DFT results

formula, space group, system, theory, remark, ¹H HFC A_xx (principal value of smallest magnitude) [MHz], ¹H principal hyperfine coupling constant (intermediate in magnitude) [MHz], largest-magnitude eigenvalue of A(¹H) [MHz]
bixbyite In₂O₃, No. 206, "Fᵢ-Hᵢ associate, charge +1, spin 1/2, about C1 symmetry, nucleus: H with 1 O at 0.98 Å, part of the defect, 7.64 Å from the atom with the most spin", HSE06 hybrid DFT, the defect's images may have set the spin's place, -0.35, -0.51, 0.75